Computed values

antiperovskite PtMn3N by SevenNet-0 (machine-learned potential) (remark: not the ground state) -> E_form -0.32 eV per atom
AlScCs2Te4 (C2) by PBEsol -> E_form -0.99 eV per atom